Calculated properties

At the HSE06 hybrid DFT level, interstitial oxygen near the interfaces of SiO2 with the two polar faces of Al0.25Ga0.75N (2.4 Å into the Al0.25Ga0.75N from interface 2, the N face, (000-1), of Al0.25Ga0.75N against SiO2, bonded to 2 Al + 2 Ga at charge +2, bonded to 2 Al + 1 Ga at charge -2) (remark: one site in one model; a metastable level; includes a wider rearrangement of the stack; not converged with the cell's size; an unsure charge correction; this method missed its lab check; includes rebonding) shows a defect transition level above the valence band of Al0.25Ga0.75N for charge -1 → -2, without lattice relaxation after the transition of 4.64 eV, a relaxation energy after the vertical transition from charge -1 to -2 of 2.71 eV, a defect transition level above the valence band of Al0.25Ga0.75N for charge -2 → -1, without lattice relaxation after the transition of 0.49 eV, a relaxation energy after the vertical transition from charge -2 to -1 of 1.44 eV and a configuration coordinate displacement ΔQ for the -1/-2 transition of 14.6 amu^½ Å.